Computed values

NiFeCo6 [Cmmm] / MEAM (force field) / lowest zone-center optical phonon frequency (negative if imaginary) 149.2 cm⁻¹
PdCoPt4 [Pmmm], on the lattice of PdCoNi4 / WC / magnetic moment 0.3 μB/atom
CH4N2S [P21212], at 0.5 GPa / r2SCAN+rVV10 (remark: doubtful) / direction-averaged hole mass m_h (harmonic mean) 1.667 m_0
36H-SiC [P3m1], -2.25% biaxial strain in the (0001) plane, other dimensions held / GFN1-xTB (tight binding) / electron effective mass m* 0.74 m_0; vs experiment: unstrained SiC (α, P63mc): electron mass 0.6 m_e (averaged effective mass)
pyrite-type GeN2 [Pa-3], -1% uniaxial strain along [111] / HSE / theoretical energy band gap 4.1 eV
PdMoO4 [P2/c] / r²SCAN / R(589 nm) 38.49 % / n(589 nm) 2.611 / k at 589 nm 1.985 / n(193 nm) 1.480 / k at 193 nm 1.202
K2ZrTaO6 [Fm-3m], +2.25% biaxial strain in the (001) plane / LDA / theoretical energy band gap 0.0 eV
BaCa4Te3Se2 [Cm] / HSE (remark: doubtful) / electron effective mass m* 0.37 m_0
delafossite ScCuO2 [R-3m], +4.5% biaxial strain in the (11-20) plane / PET-MAD-S 1.6 (machine-learned potential) / strain energy 50.10 meV/atom / average in-plane normal stress (+ tensile, − compressive) 13.09 GPa
IrAlF6 [R-3] / GGA-PBEsol / density ρ 6.025 g/cc / mean NN distance 1.840 Å / length of lattice vector a 4.920 Å / lattice parameter c 13.14 Å / Al-site bond length averaged over the 6 nearest neighbours 1.817 Å
Li4AlGa3O8 [P1] / GW (G0W0@HSE06) / theoretical smallest direct gap 6.770 eV
CrV3P4 [Pm], -1% biaxial strain in the (001) plane / HSEsol (remark: doubtful: the average over energy may be far from the value at the Fermi level itself, and can even change the other way) / density of electronic states g(E) within roughly 0.2 eV on either side of the Fermi level 0.357 states/eV per atom
SrIrO3 [Imma] / GGA-PBEsol / ΔH_f -1.7 eV per atom
CdHg2Zn2S5 [R3m] / SevenNet-l3i5 (machine-learned potential) / VRH shear modulus G 16.96 GPa / VRH-averaged elastic modulus E 46.20 GPa / single-crystal elastic constant C11 79.29 GPa / single-crystal elastic constant C12 42.64 GPa / single-crystal elastic constant C13 40.00 GPa / single-crystal elastic constant C33 101.7 GPa
C38H22 [P21/c], at 0.5 GPa / TASK (remark: doubtful) / electron effective mass m* 3.47 m_0
Sn3SeTe2 [C2/c] / GGA-PBEsol / cell volume per atom 29 Å³ per atom